Calculated properties

Compound	Space group	Case	Functional	Remark	⁹³Nb isotropic hyperfine coupling constant [MHz]
monoclinic ZrO2	-	complex of gallium substituting for zirconium and niobium substituting for zirconium, charge -1, spin 1/2, about C1 symmetry, nucleus: Nb with 7 O at 1.99 to 2.28 Å, part of the defect and with the most spin	r2SCAN on HSE06 geometries	transition-metal guests' couplings missed their lab check; much of the isotropic part may be the PAW potential's error; the PAW potential put a test molecule's isotropic part far off; the orbital term is left out, and may be large; in a test radical the isotropic part was over 25% off the all-electron value	-254
C	Fd-3m	substitutional niobium impurity, charge 0, spin 1/2, about D2d symmetry, nucleus: Nb with 12 C at 1.89 to 2.59 Å, part of the defect and with the most spin	PBEsol on HSE06 geometries	transition-metal guests' couplings missed their lab check; much of the isotropic part may be the PAW potential's error; the PAW potential put a test molecule's isotropic part far off; the orbital term is left out, and may be large	-43.8
monoclinic HfO2	-	complex of fluorine substituting for oxygen and niobium substituting for hafnium, charge 0, spin 1, on the O site with 3 Hf at a mean 2.08 Å, about C1 symmetry, nucleus: Nb with 6 O at 2.09 to 2.27 Å and 1 F at 2.22 Å, part of the defect and with the most spin	DD-PBE0 on HSE06 geometries	transition-metal guests' couplings missed their lab check; much of the isotropic part may be the PAW potential's error; the PAW potential put a test molecule's isotropic part far off; the orbital term is left out, and may be large	-267
zinc-blende SiGe	F-43m	niobium substituting for silicon, an ordered alloy, charge -1, spin 1, about Td symmetry, nucleus: Nb with 4 Ge at 2.53 Å, part of the defect and with the most spin	r2SCAN on HSE06 geometries	transition-metal guests' couplings missed their lab check; much of the isotropic part may be the PAW potential's error; the PAW potential put a test molecule's isotropic part far off; the orbital term is left out, and may be large; in a test radical the isotropic part was over 25% off the all-electron value	-4.18